First-principles data

compound & method & remark & result \\
\hline
c-GaN with 10^15.7 cm⁻³ of Mg incorporated during growth (800 °C, anion share 1, 10^0 bar hydrogen) and a subsequent anneal at 800 °C & VASP (PBEsol with hybrid band edges) & hydrogen from H2 or its compound with the anion, whichever gives it the lower chemical potential & thermal ionisation energy of the acceptor 0.127 eV \\
niobium-doped WSe2 with a dopant concentration of 10^20 cm⁻³, annealed at 650 °C after growth at 675 °C, an anion share of 0.6 and a hydrogen partial pressure of 10^−0.5 bar & HSE06 with charged-cell correction & - & thermal ionisation energy of the acceptor 0.139 eV \\
AlSb with 10^19.95 zinc dopant atoms per cubic centimetre, synthesized at 900 °C with the anion share set to 0.6 & HSE (33% exact exchange) with PBEsol spin-orbit shift & - & thermal ionisation energy of the acceptor 0.0337 eV \\
aluminum-doped 4H-SiC with a doping concentration of 10^20.5 cm⁻³, grown at 2200 °C and anion share 1 & HSE06 with charged-cell correction & - & thermal ionisation energy of the acceptor 0.213 eV \\
zinc-doped CuGaSe2 with a dopant concentration of 10^19 cm⁻³, grown at 800 °C with anion and copper shares of 1 and 1 respectively & VASP (PBEsol) & - & thermal ionisation energy of the acceptor 0.0408 eV; supersaturation Δμ -0.603 eV \\
Cu2O with 10^16 lithium dopant atoms per cubic centimetre, synthesized at 1100 °C with the anion share set to 1 & VASP (PBEsol) & - & thermal ionisation energy of the acceptor 0.145 eV \\
cubic BN, doped with 10^19.4 cm⁻³ Be, grown at 1700 °C with anion share 1 & HSE (25% exact exchange, 33% in cubic BN) & - & thermal ionisation energy of the acceptor 0.251 eV \\
GaAs with 10^18.33 beryllium dopant atoms per cubic centimetre, synthesized at 500 °C with the anion share set to 0.5 & HSE (33% exact exchange) with PBEsol spin-orbit shift & - & thermal ionisation energy of the acceptor 0.0205 eV \\
CuGaO2, doped with 10^18.5 cm⁻³ Mg, grown at 650 °C with anion share 0.6 and copper share 1 & VASP (PBEsol with hybrid band edges) & - & thermal ionisation energy of the acceptor 0.452 eV \\
GaSb, doped with 10^19.05 cm⁻³ Zn, grown at 450 °C with anion share 0.4 & HSE (33% exact exchange) with PBEsol spin-orbit shift & - & thermal ionisation energy of the acceptor 0.0106 eV \\
aluminum-doped GeO2 with a dopant concentration of 10^15 cm⁻³, annealed at 1000 °C after growth at 1050 °C, an anion share of 1 and a hydrogen partial pressure of 10^0 bar & HSE (33% exact exchange) with charged-cell correction & hydrogen from H2 or its compound with the anion, whichever gives it the lower chemical potential & thermal ionisation energy of the acceptor 0.692 eV \\
SnS with 10^20.15 sodium dopant atoms per cubic centimetre, synthesized at 400 °C with the anion share set to 0.9 & HSE (33% exact exchange) & - & thermal ionisation energy of the acceptor 0.00140 eV \\